Simulation summary

SrIn5 (P6/mmm, hexagonal), (10-10)-oriented surface, film thickness 9.0 Å
functional: r²SCAN+rVV10
DOS near EF (about ±0.2 eV): 0.451 states/eV per atom

VNiSi (P3m1, trigonal), In(Si) (next to 4 Ni), substitution level 1/12
functional: DFT (PBEsol)
substitutional energy: 1.5 eV

3R-silver indium oxide, Fe(In), 25% Fe substitution
functional: HSE06 hybrid DFT
theoretical largest Eg near the Fermi energy: 1.841 eV
theoretical highest occupied to lowest unoccupied eigenvalue gap: 1.841 eV
cell spin magnetic moment: 5 μB
maximum spin magnetic moment on a single atom: 4.238 μB
experiment: undoped AgInO2 (R-3m): band gap 2.0 eV

NbRhPtPd (I-4m2, tetragonal)
functional: HSE06 hybrid DFT
DOS near EF (about ±0.4 eV): 0.444 states/eV per atom
isotropic shear modulus μ (Hill approximation): 110.3 GPa
Hill-averaged Young's modulus: 290.0 GPa
elastic constant C11: 338.7 GPa
elastic constant C12: 224.5 GPa
elastic constant C13: 208.9 GPa